Computed values

PBE+U predicts that AgMnGe2O6 [P2] has a lattice parameter along the a axis of 5.907 Å, a unit cell dimension b of 5.053 Å, a c of 6.029 Å and an angle between the a and c axes of the conventional cell of 116.0 degrees.